DFT results

Q: What does r2SCAN+rVV10 give for K1 O4 Tl1 W1 (P1̄)?
A: The largest acousto-optic figure of merit for longitudinal sound is 125.1 10⁻¹⁵ s³/kg and the largest Brillouin figure n⁷p²/ρv is 439.2 10⁻⁹ m² s/kg.